Calculations on a defect pair of N at the O position and N at the O position in bixbyite In<sub>2</sub>O<sub>3</sub> (charge +3, spin 1/2, about C1 symmetry, nucleus: O with 4 In at 2.12 to 2.23 Å, 2.82 Å from the atom with the most spin) with HSE06 yield a ¹⁷O HFC principal value A<sub>ii</sub> (lowest in magnitude) of 3.28 MHz, a ¹⁷O HFC principal value A<sub>ii</sub> (second largest in magnitude) of 3.89 MHz, an oxygen-17 hyperfine interaction tensor eigenvalue farthest from zero of -8.47 MHz and a core-polarization contribution to the ¹⁷O isotropic hyperfine coupling constant of 3.19 MHz. With optB86b-vdW on r2SCAN geometries, we obtain for W migration by the interstitial mechanism in NiSi (Pnma) (axes b < a < c) (remark: not checked against measurements) a migration energy along [010] of 3.04 eV, a barrier to migration parallel to the (001) plane of 3.05 eV, an upper-bound activation energy for migration in three dimensions of 3.32 eV, a solution energy at the highest saddle point, relative to bulk W of 5.57 eV, a true interstitial energy above the ground-state configuration on a host lattice site of 2.36 eV and a diffusion barrier between interstitial sites, excluding paths that rest on a host atom's site of 0.97 eV. Calculations on Sb on Sn's site in free-standing monolayer 1T-SnS2 with HSE06 yield a thermodynamically stable charge state with the Fermi level at mid-gap of 1 e, an upper end of the range of stable charges of 1 e and a stable charge state, min. of -1 e. With PBE0-D3(BJ)//ωB97X-D3(BJ), we obtain for gaseous FeCl(CO)2 (name: dicarbonylchloroiron) (remark: a ground state's spin is unsure) a relative electronic energy of the doublet state (quartet = 0) of 0.35 eV. With r2SCAN+rVV10, we obtain for a shorted MIM capacitor with a wurtzite ZnO(0001) dielectric and Rh(111) electrodes (8 cation planes thick, fcc Rh strained to fit the film, abrupt single-domain model, planes counted from the interface that the polarization points away from) (remark: not checked against measurements) a mean Bader charge per cation in cation plane 1 of 1.26 e, a mean Bader charge per cation in cation plane 2 of 1.27 e, a mean Bader charge per cation in cation plane 3 of 1.27 e, a mean Bader charge per cation in cation plane 4 of 1.27 e, a mean Bader charge per cation in cation plane 5 of 1.27 e and a mean Bader charge per cation in cation plane 6 of 1.27 e. With r2SCAN+rVV10, we obtain for one CO2 molecule in Si<sub>30</sub>C<sub>10</sub>O<sub>55</sub>H<sub>30</sub> supercell representing OSG (SiCOH) with 1 terminal methyl per 3 Si (at one cell's bottleneck, in a ring of 11 Si and 11 O atoms, centred 2.1 Å from the nearest atom of the undisturbed glass, closest contact O to H 2.34 Å) (remark: not checked against measurements; the glass is a bond-switching model) a permeation activation energy E<sub>P</sub> (maximum along the most favorable pathway through the glass, measured from the free gas) of 0.32 eV, a diffusion activation energy E<sub>D</sub> (maximum along the most favourable pathway through the glass, measured from the most stable site) of 0.74 eV and a zero-point vibrational energy correction to the permeation barrier height of 0.03 eV. With HSE06 ΔSCF on r2SCAN+rVV10 geometries, we obtain for a C atom (in C7H12HfNO; bonded to 3 H and N; one of 2 alike) of the adsorbed product of the step O-Hf(C5H5)(NMe2)2* + H2O → O-Hf(C5H5)(NMe2)(OH)* + HNMe2 (earlier: HfCp(NMe2)3 binds at O-H and loses NMe2 as HNMe2) on hydroxylated m-HfO<sub>2</sub>(-111) with terminal and bridging OH coverages of 2.3 and 2.3 nm⁻² (coverage 0.76 per nm²) (remark: not checked against measurements; the product may have lower forms) a ΔBE(C 1s) vs. C bonded to 3 H and 1 N in HfCp(NMe2)3(g) of -0.57 eV. Calculations on a surface Al atom (bonded to 3 O, and to N of the adsorbate; 0.1 Å above the adsorbate-free surface's top heavy atom) beside intact adsorbed NF3 on clean α-Al<sub>2</sub>O<sub>3</sub>(0001) (coverage 0.73 per nm²) with PBEsol ΔSCF on r2SCAN+rVV10 geometries (remark: its lab check passed, but had no case like this; its calibration, in a metal, may not carry over; at best metastable, as a reacted form is lower) yield an E<sub>B</sub>(Al 2p3/2) (adsorbate-free surface E<sub>vac</sub> = 0, calibrated to one experimental line) of 78.71 eV. Calculations on the Mo(PF<sub>3</sub>)<sub>4</sub>* fragmentation step giving Mo(PF<sub>3</sub>)<sub>3</sub>* + PF<sub>3</sub>* on an Mo(110) slab with harmonic transition-state theory on RPBE//rev-vdW-DF2 (remark: an earlier saddle may be higher) yield a log10(k<sub>f</sub>/s⁻¹) at 200 °C of 9.8, a log10(k<sub>f</sub>/s⁻¹) at 300 °C of 10.3, a log10(k<sub>f</sub>/s⁻¹) at 400 °C of 10.6 and a log10 of the reverse rate constant in s⁻¹ at 300 °C, per site at unit coverages of 2.5. Calculations on an O atom (bonded to 1 In and 2 Ga; 2.62 Å from the defect) at interstitial H (charge -1; as H on metal; nearest metals In at 1.9 Å, In at 2.1 Å, Ga at 3.1 Å, Zn at 3.3 Å and Zn at 3.5 Å) in low-density amorphous InGaZnO<sub>4</sub> (5.24 g/cm³) with LAK on r2SCAN geometries (remark: such values missed their lab check; a learned potential made the glass; usually not the lowest form at this charge) yield a C_Q (e²qQ/h) of ¹⁷O of 5.58 MHz. Calculations on the recoil ejection of Cl from the surface of β-Si3N4(0001) with 6.0 NH2 and 6.0 NH per nm², then modified (NH2 replaced by Cl: 0.7 per nm²) (kick along the outward normal to the Cl atom, which has 1 Cl-Si bond to the surface and lies 0.48 Å below the highest atom, 1.50 nm² cell at 0 K) with r2SCAN molecular dynamics (remark: not checked against measurements; the fragment may still share charge with the slab where its flight was stopped) yield a recoil energy threshold of 6.26 eV and a ratio of the recoil energy threshold to the removal energy with atoms held fixed of 1.27. Calculations on the aqueous cleavage of the Si-N bond of SiF3-N(SiH3)2 (a cluster model of silicon nitride) by water (helped by HF) (3 further explicit waters, etchant at 1 mol/L, associative path) with PBE0-D3(BJ)/SMD//B3LYP-D4 (remark: this method missed its lab check; in ωB97M-V/SMD it lies below a neighboring minimum, so is no barrier from that side) yield a TS4 Gibbs energy ΔG referenced to the separate reactants at 25 °C (transfer of hydrogen) of -13.4 kJ mol⁻¹. With transition-state theory on rev-vdW-DF2//r2SCAN+rVV10, we obtain for the etch step (*O)3SiBr + HF(g) → (*O)3SiF + HBr(g) (HF replacing Br) on α-cristobalite SiO2(101) with 4.9 single silanols per nm² (1.63 nm² cell) (remark: r2SCAN+rVV10 missed its lab check on barriers) a log₁₀[r(1 Torr, 25 °C)/s⁻¹] for reaction from the gas phase (r per free site) of -14.6, a log₁₀[r(1 Torr, 250 °C)/s⁻¹] for reaction from the gas phase (r per free site) of -7.3, a log₁₀[r(1 Torr, 600 °C)/s⁻¹] for reaction from the gas phase (r per free site) of -3.3, a log10 of the rate constant in s⁻¹ for reaction from the adsorbed state at 25 °C of -12.4, a log10 of the rate constant in s⁻¹ for reaction from the adsorbed state at 250 °C of -1.8 and a log10 of the rate constant in s⁻¹ for reaction from the adsorbed state at 600 °C of 3.9. With r2SCAN+rVV10, we obtain for the reaction SiH2* → SiH* + H* (decomposition of an adsorbed fragment; the group's H moves to a surface Si atom that is bonded to its site) bridging neighbouring atoms of two dimers in one row (Si and Si) on otherwise clean Si(001)-2×1, with one P atom in the nearest like top site that isn't bonded to the site (2.36 nm² cell) (remark: a structure isn't fully relaxed) a H-Si internuclear distance across the new bond in the optimized product structure of 1.49 angstrom. Calculations on the gas-phase reaction PBr3 → PBr2 + Br with a collision-limit estimate on r2SCAN-D4//PBE0-D3(BJ) (remark: not checked against measurements) yield a log10(k∞,max/s⁻¹) at 200 °C of -10.5, a log10(k∞,max/s⁻¹) at 300 °C of -5.7 and a log10(k∞,max/s⁻¹) at 400 °C of -2.4. Calculations on the reaction Mo((CH3)3CN)2* → Mo((CH3)3CN)* + (CH3)3CN* on Si-terminated tetragonal MoSi2(112) with r2SCAN+rVV10//rev-vdW-DF2 (remark: the same calculation in rev-vdW-DF2 missed its lab check; the saddle has no imaginary mode on a rigid slab; a much lower path may exist) yield a reaction barrier measured from the adsorbed reactant of 1.34 eV. Calculations on O segregant at the Ti-terminated Ru(0001)/TiN(111) coincidence interface (one solute atom per 1.01 nm², matched at 16:13 surface cells, rotated by 13.9°, TiN strained by 0.3% and 0.3%) with r²SCAN (remark: not checked against measurements; an idealized interface, with no sites tried inside the TiN; the conductor would break within itself first) yield a free-surface segregation energy (interstitial, bulk Ru reference, solute on the TiN fracture face, negative = binding) of -6.81 eV. With r2SCAN+rVV10, we obtain for a 180° domain wall on the (100) plane of Pca2_1 Hf<sub>0.5</sub>Zr<sub>0.5</sub>O<sub>2</sub> (with the tetragonal pattern kept and the polar layers in register, cations ordered in planes that alternate along c, at -1% biaxial strain across the polar axis) a mean bond distance around Hf atoms in the domain interior of 2.135 angstrom, a mean bond distance around Zr atoms in the domain interior of 2.150 angstrom, an average length of the bonds formed by Hf at the domain boundary of 2.131 angstrom, an average length of the bonds formed by Zr at the domain boundary of 2.144 angstrom, an average Hf bond length at the saddle point of domain-wall motion of 2.159 angstrom and an average Zr bond length at the saddle point of domain-wall motion of 2.133 angstrom. With ωB97M-V/SMD//B3LYP-D4, we obtain for Al–O bond cleavage in Al(OH)<sub>2</sub>(H<sub>2</sub>O)-OAl(OH)<sub>2</sub>(H<sub>2</sub>O) (Al<sub>2</sub>O<sub>3</sub> cluster model) by acetic acid in aqueous solution (3 further explicit waters, etchant at 1 mol/L, a path on which the metal first binds the new group) (remark: this method missed its lab check; includes the metal's uptake of water; the metal may hold too few waters; forms with a further bridge, which can be much lower, were left out) a ΔG(separated reactants → reactant complex) at 25 °C of -7.9 kJ mol⁻¹, a Gibbs free energy difference ΔG at 25 °C of transition state 1 (Al-O formation accompanied by H transfer) with respect to the sum of the isolated reactants of 16.1 kJ mol⁻¹, a free energy at 25 °C of the intermediate with the bond unbroken and a new non-aqua ligand on the metal centre, relative to the isolated reactants of -33.2 kJ mol⁻¹, a relative free energy of TS2 at 25 °C (Al-O cleavage, separated reactants taken as zero) of 21.5 kJ mol⁻¹ and a G(product complex) − G(separated reactants) at 25 °C of -6.6 kJ mol⁻¹. Calculations on the gas-phase abstraction Rh(cod)Cp + CH3 → Rh(cyclo[CH2CH2CHCHCH2CHCHCH])Cp + CH4 (cod: 1,5-cyclooctadiene) with transition-state theory with Eckart tunneling on PBE0-D3(BJ)//ωB97X-D3(BJ) (remark: not checked against measurements) yield a log10(k<sub>∞</sub>/cm³ molecule⁻¹ s⁻¹) at 100 °C of -15.3, a log10(k<sub>∞</sub>/cm³ molecule⁻¹ s⁻¹) at 200 °C of -14.9, a log10(k<sub>∞</sub>/cm³ molecule⁻¹ s⁻¹) at 300 °C of -14.6 and a log10(k<sub>∞</sub>/cm³ molecule⁻¹ s⁻¹) at 400 °C of -14.4. Calculations on a Hf atom (bonded to 7 O at 2.05 to 2.37 Å; 5.8 Å into the amorphous HfO2 from the interface) in a stack of amorphous HfO<sub>2</sub>/amorphous In<sub>3</sub>GaZn<sub>2</sub>O<sub>8</sub> heterostructure with PBEsol ΔSCF on HSE06 geometries (remark: atoms' shifts narrowly missed their lab check; one small model of the interface; the frozen core made Hf's shifts 21% too large in test molecules) yield a Hf 4f binding energy shift relative to the average inside the amorphous HfO<sub>2</sub> of 0.16 eV, an initial-state ΔBE(Hf 4f) vs. mean line in the a-HfO<sub>2</sub> interior of 0.17 eV and a screening contribution to the Hf 4f binding energy shift relative to the average in the amorphous HfO<sub>2</sub> interior of -0.01 eV. With PBE0-D3(BJ)//ωB97X-D3(BJ), we obtain for the gas-phase ion-pair formation e⁻ + RuCl2Br2 → RuCl2Br⁺ + Br⁻ + e⁻ (remark: not checked against measurements; a ground state's spin is unsure) a thermodynamic energy threshold E<sub>thr</sub> at 0 K of 8.05 eV. Calculations on the aqueous cleavage of the Si-N bond of Si(NH2)3-NHSiH3 (a cluster model of silicon nitride) by water (helped by NH4⁺) (3 further explicit waters, etchant at 1 mol/L, associative path) with ωB97M-V/SMD//B3LYP-D4 (remark: this method missed its lab check) yield an electronic energy of the product complex relative to the isolated reactants of -137.6 kJ mol⁻¹. Calculations on thermal ALD of NiAl on Al/Ni-terminated NiAl(110) from Ni(tmeda)Cl2, then Al(CH3)2Cl, then H2 (doses: 10 Pa for 2 s then 100 Pa for 10 s then 100 Pa for 10 s, with 5 s purges, tmeda: tetramethylethylenediamine) with a mean-field microkinetic model on RPBE//rev-vdW-DF2 (worse than guessing on published processes) (remark: this model missed its lab check; the model has no sink for the precursor's carbon, so any that stays limits growth; the precursor may be bound too weakly, as this method favours another spin; no growth of NiAl, with solid C favoured; that may be false, as this functional puts deposition too far uphill; not yet steady) yield a net growth per cycle (GPC) of Al at 200 °C of 0.0077 atoms/nm², a net growth per cycle (GPC) of Ni at 200 °C of 0.00 atoms/nm², a net growth per cycle (GPC) of Al at 300 °C of 0.022 atoms/nm² and a net growth per cycle (GPC) of Ni at 300 °C of 0.015 atoms/nm².